Computed values

Formula, System, Theory, Remark, Result
gas-phase reaction GeH3(NHMe) → GeH4 + HN=CH2, -, CCSD(T)//PBE0-D3(BJ), not checked against measurements, activation enthalpy at 298 K (one step) 349.2 kJ/mol
gas-phase reaction Sn(OiPr)4 + H2S → Sn(OiPr)3(SH) + iPrOH, -, PBE0-D3(BJ), not checked against measurements; the barrier from the reactants' complex may be much higher, "activation enthalpy at 298 K (one step, from separated reactants) -7.3 kJ/mol; activation entropy at 298 K and 1 bar (one step, from separated reactants) -139 J/(mol K)"
the gas-phase reaction Ta(NEtMe)5 → TaH(NEtMe)4 + MeN=CHMe, -, ωB97M(2)//PBE0-D3(BJ), not checked against measurements, activation enthalpy at 298 K (one step) 155.1 kJ/mol
gas-phase reaction Ru(EtCp)(dmpd) + Si(NH2)4 → Ru(NHSi(NH2)3)(EtCp) + Hdmpd, "second reactant: a molecular model of an amino group; surface modeled: silicon nitride; Hdmpd: 2,4-dimethyl-1,3-pentadiene, dmpd: 2,4-dimethylpentadienyl", ωB97M-V//ωB97X-D3(BJ), not checked against measurements; the saddle lies below the separated products, "activation enthalpy at 298 K (from separated reactants, singlet path) 107.0 kJ/mol"
gas-phase reaction MoH2Cp2 + B(OH)(OSiH3)2 → MoH(OB(OSiH3)2)Cp2 + H2, second reactant: a molecular model of boron's hydroxyl; surface modeled: silica, PBE0-D3(BJ)//ωB97X-D3(BJ), not checked against measurements, "activation enthalpy at 298 K (from separated reactants, singlet path) 173.1 kJ/mol"
gas-phase reaction BH2(tBu) → BH3 + Me2C=CH2, -, CCSD(T)//PBE0-D3(BJ), the same calculation in ωB97M-V missed its lab check; the saddle lies below the separated products, activation enthalpy at 298 K (one step) 78.9 kJ/mol
gas-phase reaction Co(MeCp)2 + NH3 → Co(MeCp)(NH2) + MeCpH, -, PBE0-D3(BJ), not checked against measurements; a ground state's spin is unsure; the products need a change of spin; the barrier from the reactants' complex may be much higher, "activation enthalpy at 298 K (one step, from separated reactants) 120.3 kJ/mol; activation entropy at 298 K and 1 bar (one step, from separated reactants) -149 J/(mol K)"
the gas-phase reaction Sb(NEtMe)3 → SbH(NEtMe)2 + MeN=CHMe, -, PBE0-D3(BJ), not checked against measurements, activation enthalpy at 298 K (one step) 235.1 kJ/mol; activation entropy at 298 K and 1 bar (one step) -2 J/(mol K)
gas-phase reaction Hf(CH3O)(MeCp)2(CH3) + Si(OH)(NH2)3 → Hf(OSi(NH2)3)(CH3O)(MeCp)(CH3) + MeCpH, second reactant: a molecular model of a silanol on nitride; surface modeled: silicon nitride; MeCpH: 1-methylcyclopentadiene, PW6B95-D3(BJ)//ωB97X-D3(BJ), not checked against measurements, "activation enthalpy at 298 K (from separated reactants, singlet path) 51.8 kJ/mol"
gas-phase reaction AlHMe2 + HF → AlMe2F + H2, -, ωB97M(2)//ωB97M-V, not checked against measurements; the reactants first form a complex; the barrier from the reactants' complex may be much higher, "activation enthalpy at 298 K (one step, from separated reactants) -35.5 kJ/mol"
gas-phase reaction Cu(hfac)(vtms) + H2 → CuH(vtms) + Hhfac, "hfac: hexafluoroacetylacetonato, vtms: vinyltrimethylsilane", PBE0-D3(BJ)//ωB97M-V, not checked against measurements; the saddle lies below the separated products; oxidative addition wasn't searched, "activation enthalpy at 298 K (one step, from separated reactants) 106.6 kJ/mol"
gas-phase reaction Si3H8 → SiH3SiSiH3 + H2, -, r²SCAN-D4//PBE0-D3(BJ), the same calculation in ωB97M-V missed its lab check on main-group barriers; the saddle lies below the separated products, activation enthalpy at 298 K (one step) 188.5 kJ/mol
the gas-phase reaction SiI2(CH3)2 → SiI2CH2 + CH4, -, r²SCAN+rVV10//PBE0-D3(BJ), the same calculation in ωB97M-V missed its lab check on main-group barriers, activation enthalpy at 298 K (one step) 363.6 kJ/mol
gas-phase reaction Ir(Me-amd)(CO)2 + NH3 → Ir(NH2)(CO)2 + HMe-amd, "Me-amd: N,N'-dimethylacetamidinato", ωB97M(2)//PBE0-D3(BJ), not checked against measurements; the saddle lies below the separated products; the reactants first form a complex; the barrier from the reactants' complex may be much higher, "activation enthalpy at 298 K (one step, from separated reactants) -14.7 kJ/mol"
gas-phase reaction H2O + SiH(NH2)3 → H2 + Si(OH)(NH2)3, second reactant: a molecular model of a hydride on nitride; surface modeled: silicon nitride, PW6B95-D3(BJ)//ωB97X-D3(BJ), not checked against measurements, "activation enthalpy at 298 K (from separated reactants, singlet path) 117.1 kJ/mol"
gas-phase reaction Zn(CH3)2 + HCOOH → Zn(HCOO)(CH3) + CH4, -, PW6B95-D3(BJ)//ωB97X-D3(BJ), the same calculation in ωB97M-V missed its lab check on activation energies, "activation enthalpy at 298 K (from separated reactants, singlet path) 5.8 kJ/mol"
gas-phase reaction Zn(OEt)2 + NH3 → Zn(NH2)(OEt) + EtOH, -, PBE0-D3(BJ), not checked against measurements; the saddle lies below the separated products; the reactants first form a complex; the barrier from the reactants' complex may be much higher, "activation enthalpy at 298 K (one step, from separated reactants) -13.2 kJ/mol; activation entropy at 298 K and 1 bar (one step, from separated reactants) -151 J/(mol K)"
gas-phase reaction Ir(C5Me5)(cod) + NH3 → Ir(NH2)(cod) + C5Me5H, "cod: 1,5-cyclooctadiene", ωB97M(2)//PBE0-D3(BJ), not checked against measurements; the saddle lies below the separated products; the functionals disagree widely; the barrier from the reactants' complex may be much higher, "activation enthalpy at 298 K (one step, from separated reactants) 190.8 kJ/mol"
gas-phase reaction Hf(OMe)4 + H2S → Hf(OMe)3(SH) + MeOH, -, ωB97M(2)//PBE0-D3(BJ), not checked against measurements; the saddle lies below the separated products; the barrier from the reactants' complex may be much higher, "activation enthalpy at 298 K (one step, from separated reactants) 12.8 kJ/mol"
gas-phase protolysis Ni(CH2CHCH2)Cp + HI → Ni(CH2CHCH2)I + CpH, -, ωB97M-V//ωB97X-D3(BJ), this method missed its lab check on activation energies, "activation enthalpy at 298 K (from separated reactants, singlet path) 47.6 kJ/mol"
the gas-phase oxidative addition Ir(acac)(CO) + N2H4 → Ir(acac)(NH2)2(CO), acac: acetylacetonate, r²SCAN-D4//ωB97X-D3(BJ), the same calculation in ωB97M-V missed its lab check on activation energies; spin-contaminated, "activation enthalpy at 298 K (from separated reactants, singlet path) -35.3 kJ/mol"
gas-phase silylation reaction WOCl4 + SiH4 → WO(SiH3)Cl3 + HCl, -, CCSD(T)//ωB97X-D3(BJ) (ωB97X-V for some structures), "not checked against measurements; its basis overbinds saddles with such heavy atoms, so the barrier is probably too low", "activation enthalpy at 298 K (from separated reactants, singlet path) 129.5 kJ/mol"
gas-phase reaction Ru(C2H5)Cp(CO)2 + cyclo[OSiH2OSiH2OSiH2] → Ru(OSiH2OSiH2OSiH2CH2CH3)Cp(CO)2, second reactant: a molecular model of a siloxane ring of three Si; surface modeled: silica, PBE0-D3(BJ)//ωB97X-D3(BJ), "not checked against measurements; part of the path wasn't followed, so the barrier may be higher", "activation enthalpy at 298 K (from separated reactants, singlet path) 239.3 kJ/mol"
gas-phase reaction MgMe2 + NH3 → MgMe(NH2) + CH4, -, r²SCAN-D4//PBE0-D3(BJ), not checked against measurements; the barrier from the reactants' complex may be much higher, "activation enthalpy at 298 K (one step, from separated reactants) -6.8 kJ/mol"
gas-phase formation of Ga(CH3)2I and SiH2ICH3 from Ga(CH3)3 and SiH2I2 via ligand exchange, -, r²SCAN-D4//ωB97X-D3(BJ), not checked against measurements, "activation enthalpy at 298 K (from separated reactants, singlet path) 79.6 kJ/mol"
gas-phase reaction TiI4 + H2S → TiI3(SH) + HI, -, ωB97M(2)//PBE0-D3(BJ), not checked against measurements; the barrier from the reactants' complex may be much higher, "activation enthalpy at 298 K (one step, from separated reactants) 98.3 kJ/mol"
gas-phase silylation reaction HfI4 + SiH4 → Hf(SiH3)I3 + HI, -, ωB97M-V//ωB97X-D3(BJ), not checked against measurements, "activation enthalpy at 298 K (from separated reactants, singlet path) 198.7 kJ/mol"
the gas-phase reaction TiCl3(NHiPr) → TiHCl3 + HN=CMe2, -, CCSD(T)//PBE0-D3(BJ), not checked against measurements; the saddle lies below the separated products, activation enthalpy at 298 K (one step) 176.1 kJ/mol
gas-phase reaction NiF2 + SiH4 → NiHF + SiH3F, -, CCSD(T)//PBE0-D3(BJ), not checked against measurements; the program warned about an electronic state; oxidative addition wasn't searched, "activation enthalpy at 298 K (one step, from separated reactants) -4.1 kJ/mol"
gas-phase reaction BCl3 + HN(CH3)2 → BCl2N(CH3)2 + HCl, -, r²SCAN-D4//ωB97X-D3(BJ), the same calculation in ωB97M-V missed its lab check on activation energies, "activation enthalpy at 298 K (from separated reactants, singlet path) -18.0 kJ/mol"
gas-phase reaction AlH2F → AlH + HF, -, r²SCAN+rVV10//PBE0-D3(BJ), the same calculation in ωB97M-V missed its lab check on main-group barriers; the saddle lies below the separated products, activation enthalpy at 298 K (one step) 320.8 kJ/mol
gas-phase reaction Se(NEtMe)2 + H2O → Se(NEtMe)(OH) + HNEtMe, -, r²SCAN-D4//PBE0-D3(BJ), not checked against measurements; the barrier from the reactants' complex may be much higher, "activation enthalpy at 298 K (one step, from separated reactants) 90.0 kJ/mol"